Simulation summary

[r2SCAN, quasi-harmonic to first order] Y2WO6 in P212121: r2SCAN-calculated average linear thermal expansivity at T = 300 K = 6.7 ppm/°C, r²SCAN mean coefficient of linear thermal expansion (CLTE) between 300 and 1000 K = 7.8 ppm/°C, average Grüneisen parameter at 300 K (r2SCAN) = 1.19, r2SCAN thermal pressure coefficient at 300 K = 2.90 MPa/K
[Boltzmann equation in r2SCAN] PbZnO₂ in Ima2: anisotropy factor κ_lat(max)/κ_lat(min) at T = 300 K from the BTE with the r2SCAN meta-GGA = 1.35, κ_lat along the lowest-conductivity axis (T = 300 K, BTE, r²SCAN) = 1.70 W/m-K, r2SCAN average phonon linewidth-to-frequency ratio at 300 K = 6.7 %, average lattice thermal conductivity at 300 K from the Boltzmann transport equation with r2SCAN = 1.97 W/m-K